Computed values

Within DFT (PBEsol), CdHg2S6Zn3 in Cm, monoclinic is found to have a calculated band gap of 0.60 eV.
AlLa2O6Sc in P4/mmm, tetragonal (1/1 superlattice) was studied in GW (G0W0 from PBE), where its calculated band gap equals 4.12 eV.
A sheet of WSeTe (two layers, turned 180°, Te over Se) was studied in DFT (PBEsol), where its calculated band gap equals 0.84 eV.
Within DFT (PBE), LaO6RbZr2 in Amm2, orthorhombic is found to have a calculated band gap of 3.19 eV.
Within r²SCAN+D3(BJ), a freestanding sheet of Ga2SeTe (bilayer, 0° twist, Te at the hollow site) is found to have a calculated band gap of 1.39 eV.
AlInSb2 in P3m1, trigonal was studied in DFT (PBEsol), where its calculated band gap equals 0.40 eV.
Within GW (G0W0 from PBE), GaInS2 in Pmn21, orthorhombic is found to have a calculated band gap of 2.00 eV.
GeNiPdSi in Pm, monoclinic (2/2 superlattice) was studied in DFT (PBE), where its calculated band gap equals 0.00 eV.
In the lab, GeSe2 (amorphous) shows an optical gap of 2.2 eV (optical absorption). Within TASK, cristobalite-like GeSe2 in I-42d, tetragonal is found to have a calculated band gap of 2.23 eV.
Within rev-vdW-DF2, MoWS3Se in P3m1 (2 + 2 superlattice) is found to have a calculated band gap of 0.69 eV.
Within GW (G0W0 from PBE), Cs2Se in Fm-3m is found to have a calculated band gap of 3.26 eV.
Within DFT (LDA), MoSe4Ta in P-6m2, hexagonal is found to have a calculated band gap of 0.00 eV.
AlGaSb2 in R3m, rhombohedral was studied in DFT (PBEsol) (remark: doubtful: the gap is so narrow that the bands may be crossed or inverted), where its calculated band gap equals 0.13 eV.
In2Al2PAs3 in R3m was studied in hybrid DFT (HSE06), where its calculated band gap equals 1.26 eV.
A sheet of SbBiSeTe2 (two layers, parallel, Te over Te) was studied in PBE+D3(BJ), where its calculated band gap equals 0.55 eV.
Within HSE06@PBE, Br6CdCs2Pb in P4/mmm, tetragonal (1/1 superlattice) is found to have a calculated band gap of 1.42 eV.
A sheet of InSe (two layers, turned 180°, Se over a hollow) was studied in DFT (PBEsol), where its calculated band gap equals 0.94 eV.
Within LDA+SOC, a freestanding sheet of SSeW (2L, parallel, top-layer Se over bottom-layer S) is found to have a calculated band gap of 0.78 eV.
Measurements on Bi (R-3m) find a smallest direct gap of 0.01 eV (semimetal, gap at L point, approximate). Within DFT (PBE), rhombohedral Bi in R-3m is found to have a calculated band gap of 0.00 eV.
NbO8TaY2 in P1, triclinic (1/1 superlattice) was studied in PBE0@PBE, where its calculated band gap equals 5.54 eV.
Within DFT (PBEsol), MnPtSe2 in Pmma, orthorhombic is found to have a calculated band gap of 0.00 eV.
Y2Nb2N4SeS in P-6m2 (1 + 1 superlattice) was studied in DFT (PBEsol), where its calculated band gap equals 0.00 eV.
PbSiSnGe in Pm (1 + 1 superlattice) was studied in TPSS, where its calculated band gap equals 0.00 eV.
CdPb3Se2Te2 in P21/m, monoclinic (2/2 superlattice) was studied in HSE06@PBE, where its calculated band gap equals 0.87 eV.
NaLiSe2 in P63/mmc was studied in DFT (PBEsol), where its calculated band gap equals 0.31 eV.
As measured, AlSb (F-43m) has a band gap of 1.63 eV (zincblende). AlSb in F-43m, cubic was studied in DFT (r2SCAN), where its calculated band gap equals 1.50 eV.
perovskite AgF3Mg was studied in HSE06@PBE, where its calculated band gap equals 4.08 eV.
In the lab, NTi (rock-salt (B1), Fm-3m) shows a band gap of 0 eV (a metal, no gap). NTi in P63/mmc, hexagonal was studied in DFT (LDA), where its calculated band gap equals 0.00 eV.
Within DFT (r2SCAN), AlInO3 in P63/mmc, hexagonal is found to have a calculated band gap of 3.00 eV.
Within HSE03, Pb2ZrTiO6 in P4mm (1 + 1 superlattice) is found to have a calculated band gap of 2.82 eV.
Measurements on HfO4Si (amorphous) find a band gap of 6.0 eV. HfO4Si in I41md, tetragonal was studied in HSE06@PBE, where its calculated band gap equals 5.27 eV.
K2PtSeS in Pmmm (1 + 1 superlattice) was studied in DFT (r2SCAN), where its calculated band gap equals 1.27 eV.